{"formula": "LaAg3SnO5", "sg": "C2/m", "xc": "r2SCAN+rVV10", "energy of formation [eV per atom]": -1.55}
{"formula": "cubic Sr3PbPoTe3", "sg": "Pm-3m", "xc": "r2SCAN+rVV10", "energy of formation [eV per atom]": -1.57}
{"formula": "monoclinic CoWO3(CO3)", "sg": "P21/c", "xc": "r2SCAN+U", "energy of formation [eV per atom]": -1.78}
{"formula": "monoclinic CrCoSi2", "sg": "P21", "xc": "r2SCAN", "energy of formation [eV per atom]": -0.27}
{"formula": "monoclinic Ga2TeSe2", "sg": "Cc", "xc": "r2SCAN+rVV10", "energy of formation [eV per atom]": -0.58}
{"formula": "kesterite-type copper magnesium tin sulfide", "xc": "r2SCAN+rVV10", "energy of formation [eV per atom]": -0.73}
{"formula": "rhombohedral diindium tritelluride (In2Te3)", "sg": "R3m", "experimental value": "In2Te3 (F-43m): formation enthalpy = -47.4 kcal/mol, or -0.411 eV/atom (298 K, combustion calorimetry)", "xc": "r2SCAN+rVV10", "energy of formation [eV per atom]": -0.39}
{"formula": "orthorhombic La2Sc3Ni5", "sg": "Pmmn", "xc": "r2SCAN", "energy of formation [eV per atom]": -0.33}